Calculated properties

the reaction NH* + O* → OH* + N* on Si-terminated CoSi2(111) precovered with 9.9 N per nm², 1.12 nm² cell / optB88-vdW//rev-vdW-DF2 (remark: the same calculation in rev-vdW-DF2 missed its lab check on clean surfaces' barriers; the surface itself rearranges; the layer rearranges into a higher form than its reference, and a lower one may exist; the program warned about an electronic state; may include a further rebuilding of the surface) / reverse barrier referenced to the products adsorbed separately: 0.47 eV
Ru(C₆H₆)(chd)* → Ru(cyclo[CCHCHCHCHCH])(chd)* + H* on Ru(0001) with 1.3 C₆H₆/nm² preadsorbed, 1.59 nm² cell, chd: 1,3-cyclohexadiene / r2SCAN+rVV10//rev-vdW-DF2 (remark: the same calculation in rev-vdW-DF2 missed its lab check on clean surfaces' barriers; an adsorbate's ring lies on the surface, and has nearly left its metal; the barrier may be too high, as the path starts above the reactants' lowest state) / reverse barrier referenced to the products adsorbed separately: 3.25 eV
the reaction SiH3Cl* → SiH3* + Cl* on Co/Si-terminated CoSi(100) precovered with 1.3 iPr-amd per nm², 1.56 nm² cell, iPr-amd: N,N'-diisopropylacetamidinate / optB88-vdW//rev-vdW-DF2 (remark: the same calculation in rev-vdW-DF2 missed its lab check on clean surfaces' barriers; the barrier may be too high, as the path starts above the reactants' lowest state) / reverse barrier referenced to the products adsorbed separately: 0.75 eV / apparent activation energy relative to the gas-phase reactant: -1.00 eV
WBr* → W* + Br* on Si-terminated tetragonal WSi₂(112) with 14.5 Si/nm² precoverage, supercell area of 1.24 nm² / RPBE//rev-vdW-DF2 (remark: an adsorbed state may be short-lived; the barrier may be too high, as the path starts above the reactants' lowest state; the search may have missed a lower arrangement of the layer) / reverse barrier referenced to the products adsorbed separately: 0.87 eV